First-principles data

| Compound | Symmetry | Case | Method | Remark | Result |
|---|---|---|---|---|---|
| Ruddlesden–Popper Sr3Ti2O7 | I4/mmm | Se substituting for O (site 1 of 3), 1 in 28 | r2SCAN | - | substitution energy 5.51 eV |
| CsLi2H6N3 | Cmcm | - | HSE06 | - | calculated largest gap near E$_{F}$ 3.612 eV; calculated occupied-unoccupied gap 3.612 eV |
| Ta$_{2}$W$_{3}$S$_{9}$Se | R3m, no. 160 | neutral missing W atom (v$_\text{W}$) (site 3 of 3), supercell size: 45 atoms, reference: pure elements | BEEF-vdW | doubtful: it includes the strain energy of another functional's geometry | formation enthalpy 5.18 eV |
| GeSe2 | I-42d | In substituting for Ge, 1 in 16 | r2SCAN | - | substitution energy 0.26 eV |
| AgAuSn$_{2}$Sb$_{2}$ | Pca2$_{1}$, no. 29 | - | PBEsol | - | average distance between Ag and its 6 nearest neighbours 2.755 angstrom |
| Ba3SrNb2O9 | P-3m1 | Sc substituting for Ba (12-fold site), 1 in 9 | LDA | doubtful: the moment doesn't fit the electron count, so bands are partly filled on this k-mesh | total magnetization of the cell 0.703 μ_B; largest single-site spin moment (m$_{max}$) 0.040 μ_B |
| ScSb$_{3}$Se$_{4}$Te$_{2}$ | Pm, no. 6 | sheet, 2-layer-thick film | LDA | doubtful | E$_{vac}$ − E$_{CBM}$ 4.07 eV |
| LiBa3Nb2O9 | P-3m1 | - | OFR2 | - | electronic DOS in a window of about ±0.4 eV centered on the Fermi energy 0.660 states/eV per atom |
| BaMg2Ga6 | Immm | La substituting for Ba, 1 in 4 | PBEsol | - | electronic DOS in a window of about ±0.4 eV centered on the Fermi energy 0.333 states/eV per atom |
| Ag$_{3}$Al | P$\bar{6}$m2, no. 187 | - | r2SCAN-L | doubtful: it includes the strain energy of another functional's geometry | formation energy -0.02 eV atom⁻¹ |
| GeSi$_{2}$ | P6$_{3}$/mmc, no. 194 | P dopant on a Si site (P$_\text{Si}$) (next to 4 Si), 1/24 substitution | r2SCAN | doubtful | total magnetization of the cell 0.250 μ_B; largest single-site spin moment (m$_{max}$) 0.018 μ_B |
| Ti$_{2}$S$_{3}$ (titanium(III) sulfide) | P$\bar{3}$1c, no. 163 | - | r2SCAN | - | electronic DOS in a window of about ±0.4 eV centered on the Fermi energy 0.551 states/eV per atom |
| B1 neptunium monosulfide (001) surface | - | 10.8 Å slab | PBEsol | - | mean nearest-neighbour distance 2.664 angstrom; film thickness measured between the outermost atomic centers 8.470 angstrom; minimum atomic pair distance r$_{min}$ 2.625 angstrom |
| TiFeIrGa (110) surface | F$\bar{4}$3m, no. 216 | 8.4 Å slab | MACE-MPA-0 (machine-learned potential) | - | surface energy per unit area 1.92 J/m2 |
| In$_{5}$GaAs$_{6}$ | P3m1, no. 156 | N dopant on an As site (N$_\text{As}$) (site 6 of 6), 1/18 substitution | MS1 | doubtful: it includes the strain energy of another functional's geometry | substitution energy 1.47 eV |
| LaYBi | P4/nmm | (100) surface, 4.6 Å film | HSE06 | - | work function 2.97 eV |
| CoB$_{2}$O$_{4}$ (cobalt metaborate) | C2/c, no. 15 | Ga dopant on a Co site (Ga$_\text{Co}$), with 25% gallium | r2SCAN | not the ground state | unit cell dimension a 9.354 angstrom; cell parameter along the b axis 5.524 angstrom; unit cell dimension c 4.406 angstrom; average bond length at the dopant site (6 nearest neighbors) 2.044 angstrom; relative change in mean atomic volume 0.542 % |
| MgAg2GeO4 | I-4 | (100) surface, 12.5 Å film | HSE06 | - | calculated minimum direct band gap 1.779 eV |
| Au13Ag3 | Amm2 | neutral Au vacancy (site 1 of 7), 32-atom cell | PBEsol | - | electronic DOS in a window of about ±0.4 eV centered on the Fermi energy 0.275 states/eV per atom |
| WAl$_{5}$ | P6$_{3}$22, no. 182 | - | r2SCAN+SOC | - | electronic DOS in a window of about ±0.4 eV centered on the Fermi energy 0.166 states/eV per atom |
| D022 VPt3 | I4/mmm | Zr substituting for Pt (site 2 of 2), 1 in 27 | r2SCAN | - | unit cell dimension a 3.880 angstrom; unit cell dimension c 7.936 angstrom; average bond length at the dopant site (12 nearest neighbors) 2.805 angstrom; relative change in mean atomic volume 1.393 % |
| RbIrPoO$_{6}$ | P312, no. 149 | neutral native Po interstitial (Po$_\text{i}$), 27 atoms per supercell | B3LYP | - | calculated largest gap near E$_{F}$ 1.119 eV; calculated occupied-unoccupied gap 1.119 eV; total magnetization of the cell 2 μ_B; largest single-site spin moment (m$_{max}$) 0.439 μ_B |
| Hf$_{2}$Fe$_{3}$Sn (10$\bar{1}$0) surface | P6$_{3}$/mmc, no. 194 | 8.8 Å slab | HSE06 | doubtful: it includes the strain energy of another functional's geometry | surface energy per unit area 2.22 J/m2 |
| hexagonal hafnium diboride (11$\bar{2}$0) surface | - | 7.8 Å slab | r2SCAN | - | surface energy per unit area 3.76 J/m2 |